## NiGeO<sub>3</sub> in R32, 88% unlike-species pairs, R32 ordering
r²SCAN results
remark: not the ground state
net magnetic moment μ: 0.4 Bohr magnetons per atom

## CuAgSbO<sub>3</sub> in Pc
r2SCAN50+SOC results
calculated E<sub>g</sub>^dir: 5.710 eV